Simulation summary

## ScHfZr2 (Cmmm)
PET-MAD-S 1.6 (machine-learned potential) results
remark: without LO-TO splitting
highest zone-center phonon: 179 cm-1